ordered K0.5Na0.5MgAs in Pmm2, S replacing As (S_As) (site 2 of 2), (100)-oriented, in-plane biaxial strain of -1.5%, 1 of 8 sites doped / WC (remark: doubtful: it includes the strain energy of another functional's geometry) / substitution energy: -0.41 eV
Al4CuNi3 in P4/mmm, Pd replacing Ni (Pd_Ni) (site 2 of 3), 1-in-12 replacement / GGA-PBEsol / substitution energy: -0.36 eV
Al3Zr in C2/m, Ta replacing Zr (Ta_Zr), 1-in-8 replacement / GGA-PBE (remark: doubtful: it includes the strain energy of another functional's geometry) / substitution energy: 1.10 eV
ordered Ta0.2Nb0.8N in P-6m2, S replacing N (S_N) (site 1 of 3), 1-in-20 replacement / r²SCAN (remark: doubtful: it includes the strain energy of another functional's geometry) / substitution energy: 2.22 eV